Calculations on Ag2In3 [P-3m1, No. 164] with r2SCAN yield a cell volume per atom of 22.9 Å³/atom.
Calculations on Lu2N [P-3m1] with r2SCAN yield a cell volume per atom of 18.8 Å³/atom.
With HSE06, we obtain for Nb2GaC MAX phase [P63/mmc] a lowest zone-centre optic mode frequency (negative when imaginary) of 83.98 1/cm.
With PBEsol, we obtain for H4La4S2SeTe [C2/m, No. 12] (+0.75% biaxial strain in the (010) plane) a strain-induced change in total energy of 1.031 meV per atom and a mean in-plane stress σ∥ (positive = tensile) of 1.156 GPa.